DFT results

| crystal | space group | method | result |
|---|---|---|---|
| monoclinic Tm₂Ir₃Cu | Cm, No. 8 | r²SCAN | formation energy -0.80 eV/atom |
| orthorhombic Ba₂HgBi₂ | Ibam, No. 72 | r²SCAN+rVV10 | shear modulus 14 GPa; Young's modulus 37 GPa |